Calculated properties

We ran r2SCAN+U on NaUI₄Br₂ (C2) and found that its electric field gradient Vzz at Na is -0.31 ×10²¹ V/m², its asymmetry parameter of the electric field gradient at Na is 0.03, its Na NQCC (absolute value) is 0.772 MHz, its highest-frequency Na NQR line is 0.386 MHz, its electric field gradient Vzz at Br is 14.4 ×10²¹ V/m² and its asymmetry parameter of the electric field gradient at Br is 0.09.
When Cu₂Ag₂AuZn₂ (C2/m) is calculated with r²SCAN, the electric field gradient Vzz at Cu is -0.36 ×10²¹ V/m², the asymmetry parameter of the electric field gradient at Cu is 0.57, the Cu NQCC (absolute value) is 1.91 MHz, the highest-frequency Cu NQR line is 1.01 MHz, the electric field gradient Vzz at Ag is 3.27 ×10²¹ V/m² and the asymmetry parameter of the electric field gradient at Ag is 0.25.
When Bi₁₂MnO₂₀ (C2) is calculated with r2SCAN+U, the electric field gradient Vzz at Mn is -8.55 ×10²¹ V/m², the asymmetry parameter of the electric field gradient at Mn is 0.95, the Mn NQCC (absolute value) is 68.3 MHz and the highest-frequency Mn NQR line is 18.2 MHz.
When HfAgZn₂ (Cmcm) is calculated with r²SCAN, the electric field gradient Vzz at Hf is -0.91 ×10²¹ V/m², the asymmetry parameter of the electric field gradient at Hf is 0.27, the Hf NQCC (absolute value) is 73.9 MHz, the highest-frequency Hf NQR line is 15.7 MHz, the electric field gradient Vzz at Ag is -3.38 ×10²¹ V/m² and the asymmetry parameter of the electric field gradient at Ag is 1.